1. non-crystalline In-Zn oxide of metal composition In:Zn = 1:3, O atom (bonded to 1 In and 3 Zn; 3.04 Å from the defect) at interstitial H (charge -1; as H on metal; nearest metals Zn at 1.5 Å, Zn at 1.8 Å, Zn at 2.1 Å, Zn at 2.7 Å and Zn at 3.1 Å): HSE06 on r²SCAN geometries (remark: such values missed their lab check; a learned potential made the glass; usually not the lowest form at this charge) ¹⁷O quadrupole coupling constant (C_Q) 3.08 MHz